DFT results

When Sn3Pb3SeS5 in Cm, monoclinic (+0.75% biaxial strain in the (100) plane) is calculated with r²SCAN, the volume is 27.8 Å³ per atom.
We ran vdW-DF-cx on YZrGe in P4/nmm and found that its DOS within ~0.2 eV of E_F is 0.884 states/eV per atom.
We ran HSE on NiYP2 in I-4m2, tetragonal and found that its DOS within ~0.2 eV of E_F is 0.247 states/eV per atom, its avg. Fermi velocity v_F is 7.705 10⁵ m/s, its isotropic shear modulus μ (Hill approximation) is 88.50 GPa, its Young's modulus E in the Hill approximation is 215.8 GPa, its elastic stiffness c11 is 225.3 GPa and its elastic stiffness c12 is 85.07 GPa.
We ran MS1 on AlCa2NO2 in Cmc21, orthorhombic (remark: doubtful) and found that its m_h* (harmonic average over directions) is 4.006 m_e.